Computed values

| Crystal | Symmetry | Method | Formation energy per atom [eV per atom] |
|---|---|---|---|
| LiSrCo₄Si₄ | P4/mmm | r2SCAN meta-GGA | -0.36 |
| Sb(NH$_{2}$)S | #71 | optB86b-vdW | -0.17 |